DFT results

We ran r²SCAN on tetragonal CsKMnF4 (P4/mmm, no. 123) and found that its net magnetic moment is 0.0 μB per atom.
When triclinic NaTi2V6O13 (P1, no. 1) is calculated with r²SCAN, the net magnetic moment is 0.4 μB per atom.
When CsYV2O6 (P4/mmm) is calculated with GGA-PBE, the net magnetic moment is 0.2 μB per atom.
We ran SCAN on double perovskite Ba2CoMoO6 (at p = 5 GPa) and found that its net magnetic moment is 0.3 μB per atom.